DFT results

formula; space group; case; functional; remark; result; lab value
TaLi6Se4Br3; #146; -; HSE06 hybrid DFT; -; calculated band gap 3.65 eV; -
MgNi; Fd-3m; -; r2SCAN meta-GGA; -; volume 14.8 Å³/atom; -
Ba2PbInO6 (barium lead indium oxide); #225; -; r2SCAN+rVV10; the magnetic order is undecided; magnetic moment 0.10 μB/atom; -
MnTi2O6 (manganese titanium oxide); #136; -; r2SCAN+U; -; magnetic moment 0.00 μB/atom; -
Pd5Zn5Sb (palladium zinc antimonide); #156; -; r2SCAN+rVV10; -; magnetic moment 0.00 μB/atom; -
intermetallic Rh3AlBi2; #193; spin-orbit: if heavy; the Boltzmann equation for a metal (r2SCAN, scaled by Ziman's formula, with PBEsol's spin-orbit correction); -; phonon-limited resistivity at 77 K by Ziman's formula in r2SCAN, with any correction for spin-orbit coupling 7.00 μΩ cm; -
BiZn4Sb7O16; P1; -; r2SCAN+rVV10; -; magnetic moment 0.00 μB/atom; -
V2PbSrLi2O8; #7; -; DD-RSH-CAM with spin-orbit coupling; -; calculated band gap 5.64 eV; -
intermetallic Tb2Au2In; #127; -; r2SCAN meta-GGA; -; volume 23.4 Å³/atom; -
Ta2V4O9 (tantalum vanadium oxide); #165; -; r2SCAN meta-GGA; -; formation energy -2.68 eV/atom; -
Cu3MoO6 (copper molybdenum oxide); #205; -; r2SCAN meta-GGA; -; formation energy -1.27 eV/atom; -
Bi3NaGe2As6O24; #147; -; HSE06 hybrid DFT; -; "density 6.41 g/cm³; energy above competing phases 5 meV/atom"; -
ZnP8Te; #11; -; r2SCAN+rVV10; -; magnetic moment 0.00 μB/atom; -
Ga4HfSe6 (gallium hafnium selenide); #166; -; r2SCAN+D4; -; magnetic moment 0.00 μB/atom; -
CdSc2S4; Fd-3m; -; r2SCAN+rVV10; -; bulk modulus 79 GPa; -
Rb5AlO4 (rubidium aluminum oxide); #14; -; HSE06 hybrid DFT; -; calculated least direct gap 3.07 eV; -
Sb6Te13; #166; -; rev-vdW-DF2; -; volume 32.3 Å³/atom; -
trifluoroamine oxide (10-2) surface; #14; -; r2SCAN+rVV10; -; surface energy 0.10 J/m2; -
Be2B2O5; #8; temperature: 300; HSE06 hybrid DFT; -; lattice thermal conductivity along c at 300 K by the Boltzmann equation in HSE06 66.56 W/(m K); -
FeInO3 (iron indium oxide); #62; -; r2SCAN+U; -; formation energy -1.76 eV/atom; -
Li5MgZnAs3 (lithium magnesium zinc arsenide); #186; -; r2SCAN meta-GGA; -; formation energy -0.77 eV/atom; -
V2Na5KO2S6; #11; -; HSE06 hybrid DFT; -; "calculated least direct gap 2.91 eV; density 2.22 g/cm³; energy above competing phases 12 meV/atom"; -
HgS; P3121; -; HSE06 hybrid DFT; -; formation energy -0.25 eV/atom; formation enthalpy -58.2 kJ/mol (α (cinnabar), 298 K)
intermetallic NbW3 (111) surface; #225; -; r2SCAN meta-GGA; -; surface energy 3.60 J/m2; -